DFT results

crystal; space group; case; theory; result
4H-SiC; P63mc; complex of a vacant C site and Si-site vanadium, 4H polytype, charge 0, spin 1/2, on the hexagonal site of C and the hexagonal site of Si, about Cs symmetry, nucleus: Si with 3 C at 1.88 to 1.93 Å, 2.72 Å from the atom with the most spin; DD-PBE0 on HSE06 geometries; Voronoi spin population of the atom -0.133 electrons
monoclinic HfO2; P21/c; F on O's site next to Nb on Hf's site, charge 0, spin 1, on the O site with 3 Hf at a mean 2.08 Å, about C1 symmetry, nucleus: Hf with 7 O at 2.05 to 2.26 Å, 3.35 Å from the atom with the most spin; hybrid DFT (HSE06); "Voronoi spin population of the atom 0.006 electrons; integrated d spin density inside the atomic PAW sphere 0.005 electrons"